DFT results

Substitutional Y on the Ge site paired with substitutional Si on the Ge site in α-quartz germanium dioxide was studied in DFT-HSE06 (remark: Si_Ge–Y_Ge can rearrange into a lower defect; the host may rearrange around Si_Ge–Y_Ge(+1)), where its transition level above valence band (+1/0) equals 1.11 eV and its transition level below conduction band (+1/0) equals 4.36 eV.
Within DD-RSH-CAM, a H self-interstitial in Li₂(OH)I (Pnma) is found to have a transition level above valence band (+1/-1) of 4.61 eV and a transition level below conduction band (+1/-1) of 2.72 eV.
Within DD-RSH-CAM, a missing Ca atom in ordered Ca₃BiAs₀.₅P₀.₅ (P2₁/c) (Wyck. 4e, frac. coords [0.36, 0.2, 0.05]) (remark: further charges may be stable) is found to have a transition level above valence band (+4/+3) of 0.04 eV, a transition level below conduction band (+4/+3) of 1.45 eV, a transition level above valence band (+3/+2) of 0.11 eV, a transition level below conduction band (+3/+2) of 1.38 eV, a transition level above valence band (+2/-2) of 0.60 eV and a transition level below conduction band (+2/-2) of 0.89 eV.
Substitutional N on the Se site in gamma-indium monoselenide (R3m) (3a (0, 0, 0.28), allowed μi giving the lowest defect ΔHf) was studied in r²SCAN+rVV10 with HSE06 band edges, where its formation energy with Fermi level at valence band top (charge 0) equals 2.71 eV and its formation energy with Fermi level at valence band top (charge -1) equals 2.88 eV.